Calculated properties

[HSE06-D3(BJ)//r2SCAN+rVV10] hydroxylated TiO2 (anatase) (001), 4.7 terminal OH/nm^2, reaction O-H* + TiBr4 → O-TiBr3* + HBr (first ligand exchange), cell cross-section 1.28 nm² parallel to the surface (remark: not checked against measurements; other bonds change too): adsorption energy of the reactant before it reacts (negative values mean binding) = -1.31 eV
[DD-PBE0 on HSE06 geometries] HfSiO4 in I41/amd, silicon–silicon complex (Si_Hf–Si_Hf), charge +3, spin 3/2, about C1 symmetry, nucleus: Si with 4 O at 1.60 to 1.70 Å, 1.7 Å from the atom with the most spin: integrated spin magnetization in the atom's Voronoi volume = -0.005 electrons
[r2SCAN on HSE06 geometries] beta-Ga2O3 in C2/m, Si on Ga's site next to Ti on Ga's site, charge +1, spin 1/2, on the Ga site with 4 O at a mean 1.84 Å and the Ga site with 6 O at a mean 2.00 Å, about Cs symmetry, nucleus: Ga with 4 O at 1.82 to 1.86 Å, 3.3 Å from the atom with the most spin, mean of 2 alike: ⁶⁹Ga quadrupolar coupling constant C_Q = 13.4 MHz, integrated spin magnetization in the atom's Voronoi volume = 0.003 electrons
[r2SCAN+rVV10] one CH4 molecule on free-standing monolayer h-BN with a 13-atom hole (the three rings about one B) whose 9 rim atoms each carry one H, in its physisorption well on the way in: displacement of the most displaced sheet atom = 0.71 Å, magnetic moment from the integrated net spin density = 0.00 μB
[RPBE//rev-vdW-DF2] loss of one H atom from adsorbed Ir(CH2CHCH2)(CO)3 to the Ir(111) surface, leaving Ir(CH2CHCH)(CO)3* and H*, at a NH precoverage of 5.6 per nm², 1.61 nm² of surface per periodic cell (remark: the layer has a lower arrangement that the search missed; the barrier may be far too high, as the path may not begin at the reactant's lowest pose; the layer rearranges into a higher form than its reference, and a lower one may exist; the search may have missed a lower arrangement of the layer): transition-state level on the energy profile, with the gas-phase reactant as zero = 0.52 eV
[PW6B95-D3(BJ)//ωB97X-D3(BJ)] gas-phase ligand exchange AlH(CH3CH(CH3)O)(CH3) + SiH4 → AlH2(CH3CH(CH3)O) + SiH3CH3 (remark: not checked against measurements): enthalpy of reaction at 298 K = 6.9 kJ/mol
[r2SCAN] amorphous 1:3:2 indium-gallium-zinc oxide, H atom (of a hydroxyl; nearest O at 0.966 and 2.24 Å; its O has Ga at 2.00 Å (which has 5 O), In at 2.38 Å (6 O)) at interstitial H (charge -1; as a hydroxyl; nearest metals Ga at 2.4 Å, Ga at 2.7 Å, Ga at 2.7 Å, In at 2.7 Å and In at 2.8 Å) (remark: such values missed their lab check, which had only other elements; a learned potential made the glass; metals trap two of the electrons, and in HSE06 such forms are almost never as stable as charge +1): ²H QCC (C_Q) = 0.298 MHz, asymmetry η_Q of the quadrupole coupling tensor = 0.03
[HSE06 on r2SCAN geometries] amorphous In-Ga-Zn oxide (In:Ga:Zn = 2:1:2), In atom (bonded to 5 O; to 6 O without the defect; 2.25 Å from the defect) at an O vacancy holding two H (charge +2; as one H on metal and a hydroxyl; the missing O was bonded to 3 In and 1 Zn; nearest metals Zn at 1.9 Å, In at 2.1 Å, In at 2.2 Å, Ga at 3.7 Å and In at 3.8 Å) (remark: such values missed their lab check, which had only other elements; a learned potential made the glass): C_Q (e²qQ/h) of ¹¹⁵In = 205 MHz
[HSE06] rutile SnO2 in P42/mnm, zinc substituting for tin, charge 0, spin 1, about C2v symmetry, nucleus: Zn with 4 O at 1.98 to 2.08 Å, part of the defect, 2.32 Å from the atom with the most spin (remark: a lower, rearranged state exists; the isotropic part lacks core polarization): ⁶⁷Zn principal hyperfine coupling constant (smallest in magnitude) = -3.73 MHz, zinc-67 hyperfine interaction along the principal axis of intermediate coupling strength = -3.99 MHz, largest-magnitude principal value of the ⁶⁷Zn hyperfine tensor = -4.20 MHz
[r2SCAN-D4//ωB97X-D3(BJ)] gas-phase conversion of Ti(CH3O)2Cl2 to Ti(CH3O)3Cl via protonolysis by CH3OH with release of HCl (remark: the same calculation in ωB97M-V missed its lab check on transition metals' reaction enthalpies): enthalpy of reaction at 298 K = 14.6 kJ/mol
[r2SCAN+rVV10] InGaZnO4 with an amorphous structure, reaction In-O + NH3 → In-NH2 + H-O of one molecule with one In-O bond, at one 2.09 Å bond picked for a low transition state, with the attacked In bonded to 5 O, and the leaving O to 1 Zn and 2 In at angles of 93° and 132° to the bond, with the molecule beside it, before it reacts (remark: a learned potential made the glass; other bonds change too): Bader effective charge of the In being attacked = 1.87 e, AIM charge on the departing oxygen atom = -1.25 e, atoms-in-molecules (AIM) net charge of the molecule's nitrogen = -1.31 e, transferred-H Bader charge = 0.49 e
[r2SCAN + Landauer transport] Ti solute at the Σ9 (221)[1-10] STGB in bcc Mo, substitutional at Mo site, 1.12 solute atoms/nm² (remark: this method missed its lab check on pure metals' clean boundaries; may not be converged): solute contribution to the specific grain boundary resistance = -0.079 fΩ m², resistance-area product = 0.814 fΩ m², mean electron reflection probability = 49.3 %, ballistic Landauer conductance per unit area = 0.6060 ×10¹⁵ S/m²
[r2SCAN] a Si dangling bond (backed by three C) near the interface of Al2O3 on 4H-SiC(0001), 0.9 Å into the 4H-SiC from interface 1, the Si face, (0001), of 4H-SiC against Al2O3, total charge -1, reaction: among the atoms of Si-H + H in a bond of the channel, a step that breaks C-H, Si-H, O-Al and Al-O and forms Si-C, Si-H, O-Al, Al-O, Al-H, Al-O, O-Al and Al-H (remark: one path at one site in one model; not checked against measurements): energy of the initial state relative to the neutral dangling bond alone, H2 in the gas and an electron at the conduction edge of 4H-SiC = 1.63 eV, energy of the final state relative to the neutral dangling bond alone, H2 in the gas and an electron at the conduction edge of 4H-SiC = -0.89 eV
[ωB97M-V/SMD//B3LYP-D4 with no outer waters] [Bi(NH3)3(H2O)5]³⁺ in aqueous solution, distorted dodecahedral, singlet: HOMO eigenvalue = -10.824 eV, lowest unoccupied MO energy (orbital may be spatially diffuse) = 0.431 eV, solvation free energy (continuum model) = -1780.3 kJ/mol, electric dipole moment μ (centre-of-mass origin) = 10.86 D
[harmonic transition-state theory on rev-vdW-DF2] CHCCHCHO* dissociation into CCHCHO* and CH* on Pt(111) (remark: this method missed its lab check on barriers; the saddle has no imaginary mode on a rigid slab): log10 of the forward rate constant in s⁻¹ at 200 °C = 1.8, log10 of the forward rate constant in s⁻¹ at 300 °C = 3.8, log10 of the forward rate constant in s⁻¹ at 400 °C = 5.1, log10 of the reverse rate constant in s⁻¹ at 300 °C, per site at unit coverages = -2.2
[r2SCAN+rVV10] free-standing single layer of 1T-ZrSe2 with one adsorbed nitrogen atom (remark: the same atoms are lower as another defect; not checked against measurements): neutral defect formation energy referenced to N2 gas = 2.99 eV
[optB88-vdW//rev-vdW-DF2] Al(CH3)2Cl* dissociation to Al(CH3)2* and Cl* on the Al/Sc-terminated Al3Sc(111) surface with 10.3 preadsorbed Sc atoms per nm², 1.16 nm² of surface per periodic cell (remark: the same calculation in rev-vdW-DF2 missed its lab check on clean surfaces' barriers; the surface itself rearranges; the program warned about an electronic state; an adsorbed state may be short-lived; it may split as it lands; no saddle was found on the path): proposed-path barrier height above the adsorbed initial state = 0.16 eV
[G0W0@ωB97X-D3(BJ)//ωB97X-D3(BJ)] gaseous TaF3(OH), name: trifluoro(hydroxo)tantalum (remark: not checked against measurements): binding energy of the occupied level numbered 13 from the HOMO, degenerate sets counted once = 36.5 eV
[HISS] α-quartz SiO2 in P3221, vacancy–carbon complex (v_O–C_Si), spin-polarized, total moment 0 μB at charge state 0 and 1 μB at charge state -1, not the lowest-energy structure but a metastable one at charge state -1 (remark: such values missed their lab check): Franck-Condon photoionization energy for electron release from charge -1 = 3.04 eV, vertical luminescence energy for valence-band hole capture, initial defect charge -1 = 5.93 eV
[RPBE on r2SCAN geometries] TaN in P-62m, Hf on Ta's site, the lowest of the inequivalent sites (remark: not checked against measurements; may not be converged with the cell's size): Hf impurity formation energy, referenced to bulk Hf and bulk Ta = -1.36 eV
[RPBE//rev-vdW-DF2] reaction NiCp(NO)* → Ni(Cp)* + NO* on Si-terminated NiSi2(111) precovered with 15.6 Ni per nm², 1.15 nm² of surface per periodic cell: activation energy from the adsorbed reactant = 0.76 eV, transition-state level on the energy profile, with the gas-phase reactant as zero = -0.10 eV
[rev-vdW-DF2//r2SCAN+rVV10] β-Si3N4(0001) with 6.0 NH2 and 6.0 NH per nm², reaction Si-N-H* + Si2Cl6 → Si-N-Si(SiCl3)Cl2* + HCl (next cycle's ligand exchange; following N-H* + SiCl4 → N-SiCl3* + HCl and then N-SiCl3* + NH3 → N-SiCl2(NH2)* + HCl and then N-SiCl2(NH2)* + NH3 → N-SiCl(NH2)2* + HCl and then N-SiCl(NH2)2* + NH3 → N-Si(NH2)3* + HCl; the grafted Si is bonded to one NH of the surface; SiCl3 = trichlorosilyl), 1.50 nm² cell (remark: r2SCAN+rVV10 missed its lab check on barriers): forward barrier from the adsorbed state = 0.36 eV, TS energy relative to isolated reactants = -0.62 eV, E_a,rev (from adsorbed products) = 0.09 eV, effective barrier with desorption included (largest climb from any state to a later one along the reaction path) = 0.68 eV
[r2SCAN on r2SCAN+rVV10 geometries] GeS2 with an amorphous structure, reaction S-S + H2 → S-H + H-S of one molecule with one S-S bond, at one 2.05 Å bond picked for a low transition state and as typical, with the attacked S bonded to 1 S and 1 Ge, and the leaving S to 1 S and 1 Ge at an angle of 100° to the bond (remark: not checked against measurements; a learned potential made the glass; includes a lasting rearrangement of the glass): energy of the pre-reaction complex relative to the gas-phase molecule and the bare glass = 0.25 eV
[optB86b-vdW on r2SCAN geometries] NbC in Fm-3m, solute Ag atoms, Δμ_i ≤ 0 and vacancy E_f ≥ 0 as the only bounds on the rich limits, no limits from other compounds (remark: the same calculation in r2SCAN missed its lab check; this route is in doubt): activation energy for Nb-vacancy-mediated diffusion at equilibrium under Nb-rich conditions, referenced to the most stable site = 6.96 eV, equilibrium activation energy Q for diffusion via C vacancies in the Nb-rich limit, measured from its lowest-energy site = 3.09 eV, equilibrium activation energy Q for diffusion via Nb vacancies in the C-rich limit, measured from its lowest-energy site = 6.69 eV, activation energy for C-vacancy-mediated diffusion at equilibrium under C-rich conditions, referenced to the most stable site = 3.32 eV
[r2SCAN] vacancy-compensated Zr-doped AlN in the layered hexagonal phase, kept flat, with 6.25% Zr and 2.08% vacancies per cation site, on a wurtzite-phase (0001) template at +3% epitaxial strain, single quasirandom Al44Zr3N48 supercell (remark: not checked against measurements): relative energy with respect to the wurtzite film = 149.5 meV per formula unit
[HSE06 on r2SCAN geometries] an extra Mo atom in amorphous SiO2 of ordinary density, built by bond switching, charge +1, Fermi level at mid-gap, mean over cells' lowest sites (remark: not checked against measurements; the glass is a bond-switching model): solution energy relative to a free molybdenum atom = -1.54 eV
[G0W0@ωB97X-D3(BJ)//ωB97X-D3(BJ)] gaseous YCl2(NHtBu), name: (tert-butylamido)dichloroyttrium (remark: not checked against measurements): binding energy of the occupied level numbered 7 from the HOMO, degenerate sets counted once = 12.2 eV, binding energy of the occupied level numbered 8 from the HOMO, degenerate sets counted once = 12.5 eV, binding energy of the occupied level numbered 9 from the HOMO, degenerate sets counted once = 13.5 eV, binding energy of the occupied level numbered 10 from the HOMO, degenerate sets counted once = 13.5 eV, binding energy of the occupied level numbered 11 from the HOMO, degenerate sets counted once = 14.1 eV, binding energy of the occupied level numbered 12 from the HOMO, degenerate sets counted once = 14.4 eV
[HSE06-D3(BJ)//r2SCAN+rVV10] bare a-Al2O3, etch step ClF3(g) → ClF2 (on 1 Al and 1 O) + F (on 1 Al) (ClF3 breaking its Cl-F bond), computational cell spanning 1.11 nm² in the surface plane (remark: one patch of a glass that a learned potential made): theoretical band gap of the thin slab before the reaction step, including surface states = 5.36 eV, energy of the highest occupied state of the initial slab, referenced to vacuum = -8.05 eV, lowest unoccupied level of the slab relative to the vacuum level before reaction = -2.69 eV
[HISS] 4H-SiC, hydrogen–chlorine complex (H_i–Cl_C), at a hexagonal (h) C lattice site, total spin moment 1 μB in the +1 charge state and 0 μB in the 0 charge state, a metastable rather than ground state in the +1 charge state: mass-weighted lattice relaxation ΔQ between the +1 and 0 charge states = 0.99 amu^½ Å, maximum atomic displacement between charge states +1 and 0 = 0.12 Å
[RPBE on rescaled r2SCAN geometries] CoSi2 in Fm-3m, phosphorus interstitial defect, P pushes one Co aside and takes its lattice position, P2 atmosphere at 1 bar, barring compound formation (remark: not checked against measurements): base-10 logarithm of the solid solubility of phosphorus at 100 °C in atoms per matrix atom = -10.3, base-10 logarithm of the solid solubility of phosphorus at 400 °C in atoms per matrix atom = -7.7, base-10 logarithm of the solid solubility of phosphorus at 800 °C in atoms per matrix atom = -6.4
[r2SCAN+rVV10] rock-salt MgO with 8 Zn for Mg in 16 formula units, one quasi-random cell, stress-free (remark: not checked against measurements): E − [0.5 E(rs-MgO) + 0.5 E(wz-ZnO)] = 71.2 meV per formula unit
[r2SCAN on HSE06 geometries] monoclinic HfO2 in P21/c, Al on Hf's site next to Sc on Hf's site, charge -1, spin 1/2, about C1 symmetry, nucleus: Sc with 7 O at 2.04 to 2.76 Å, part of the defect, 2.76 Å from the atom with the most spin (remark: transition-metal guests' couplings missed their lab check; this charge is never the stable one): ⁴⁵Sc isotropic hfc constant = 2.90 MHz, ⁴⁵Sc dipolar hyperfine coupling constant T (A_∥ = a_iso + 2T) = 2.19 MHz